With r²SCAN+rVV10 with HSE06 band edges, we obtain for the body-centered tetragonal In(001)/cubic BaSe(100) interface (remark: this method failed a lab check: a barrier's change between two metals on one substrate) an n-type Schottky barrier height of 0.694 eV and a p-type Schottky barrier height of 1.97 eV.
Calculations on monoclinic Ta2Se3(10-1) deposited on cubic Li2Te(111) with r²SCAN+rVV10 (remark: this method failed a lab check: work of separation) yield a W_sep of 0.309 J/m^2.
With r²SCAN+rVV10 with HSE06 band edges, we obtain for P6/mmm YCu5(0001) on P-3c1 Mg4Nb2O9(0001) (remark: this method failed a lab check: a barrier's change between two metals on one substrate) an n-type Schottky barrier height of 0.373 eV and a p-type Schottky barrier height of 4.87 eV.
With r²SCAN+rVV10 with HSE06 band edges, we obtain for the tetragonal MgF2(100)/cubic SnTe(100) interface a VBM of MgF2 relative to SnTe of -7.27 eV and a CBM of MgF2 relative to SnTe of 2.10 eV.
With r²SCAN+rVV10 with HSE06 band edges, we obtain for I41/amd TiO2(112) on R-3 La4Ti3O12(10-14) a VBM of TiO2 relative to La4Ti3O12 of -0.219 eV and a CBM of TiO2 relative to La4Ti3O12 of -1.12 eV.
Calculations on Sc2Ti5B8C3 (No. 156) with r2SCAN yield a density of 4.35 g/cc, a ΔE vs. competing phases of 42 meV atom⁻¹, a cohesive energy of 6.73 eV per atom and a D(E_F) of 0.22 per eV per atom.
Calculations on Pm-3m HoRh(110) on Fm-3m SrTe(100), fit 2 with r²SCAN+rVV10 (remark: this method failed a lab check: work of separation) yield a W_sep of 1.11 J/m^2.
With r²SCAN+rVV10 with HSE06 band edges, we obtain for F-43m ZnSe(110) on Ibam SiSe2(010) a VBM of ZnSe relative to SiSe2 of 0.126 eV and a CBM of ZnSe relative to SiSe2 of -0.189 eV.
With r²SCAN+rVV10 with HSE06 band edges, we obtain for the cubic CoSi2(110)/c-BN(100) interface, lattice match 2 (remark: this method failed a lab check: a barrier's change between two metals on one substrate) an n-type Schottky barrier height of 3.71 eV and a p-type Schottky barrier height of 2.08 eV.
Calculations on cubic NaBr(100) deposited on monoclinic SrBi2O4(100) with r²SCAN+rVV10 yield a W_sep of 0.252 J/m^2, a minimum distance across the interface d_min of 2.64 angstrom and an interface dipole potential of 0.590 eV.
With r²SCAN+rVV10 with HSE06 band edges, we obtain for Nb(110) on MgF2(101) (rutile structure) an n-type Schottky barrier height of 2.63 eV.
With r2SCAN, we obtain for CsCl-type YAl a magnetic moment of 0.00 μ_B/atom.
With PBEsol, we obtain for antiperovskite Ca3SnO (No. 221) a magnetic moment of 0.00 μ_B/atom.
Calculations on the corundum-structured Al2O3(01−12)–Ir(111) interface with r²SCAN+rVV10 with HSE06 band edges yield an n-type Schottky barrier height of 4.56 eV.
Calculations on ZrB3 (No. 166) with r2SCAN (remark: the crystal is unstable) yield an energy liberated by reaction with solid Al of 8.27 eV per Al atom.
Calculations on Pt3Os on amorphous HfSiO4 with r²SCAN with HSE06 band edges (remark: a learned potential made the glass; doubtful) yield a p-type Schottky barrier height of 3.62 eV.
With r²SCAN+rVV10, we obtain for Fm-3m SrSe(100) on P-4m2 HgCdTe2(001) [zincblende (100)] a W_sep of 0.494 J/m^2, a minimum distance across the interface d_min of 2.94 angstrom and an interface dipole potential of -0.830 eV.
Calculations on hexagonal Ru(0001) deposited on orthorhombic InPO4(010) with r²SCAN+rVV10 yield a minimum distance across the interface d_min of 2.04 angstrom and an interface dipole potential of -1.48 eV.
With r²SCAN+rVV10, we obtain for Fm-3m Au(100) on Fm-3m ZrN(100) a W_sep of 2.26 J/m^2, a minimum distance across the interface d_min of 2.79 angstrom and a work function of Au minus that of ZrN of 3.03 eV.
Calculations on cubic La2Hf2O7(110) deposited on tetragonal BaSrTi2O6(100) [perovskite (110)] with r²SCAN+rVV10 yield a W_sep of 1.09 J/m^2, a minimum distance across the interface d_min of 1.84 angstrom and an interface dipole potential of -0.130 eV.
With r²SCAN+rVV10, we obtain for cubic Ir(111) deposited on trirutile MgSb2O6(101) a minimum distance across the interface d_min of 2.00 angstrom and an interface dipole potential of -0.479 eV.
Calculations on YZr4N2 (No. 166) with r2SCAN yield a magnetic moment of 0.00 μ_B/atom.
With r²SCAN+rVV10, we obtain for the K-ended KMgF3(001)–Bi(0001) interface (remark: this method failed a lab check: a work of adhesion's change between two substrates) a W_sep of 0.150 J/m^2, a work of adhesion (capped at twice the metal surface energy) of 0.155 J/m^2 and an equilibrium wetting angle θ_eq of 120 deg.
Measurements on Fe on ZrO2 find a work of adhesion of 1.37 J/m² (liquid metal, in Ar + H2, sessile drop contact angle). Calculations on the tetragonal zirconia-structured ZrO2(001)–Fe(110) interface with r²SCAN+rVV10 (remark: this method failed a lab check: a work of adhesion's change between two substrates) yield a W_sep of 1.82 J/m^2, a work of adhesion (capped at twice the metal surface energy) of 1.82 J/m^2 and an equilibrium wetting angle θ_eq of 111 deg.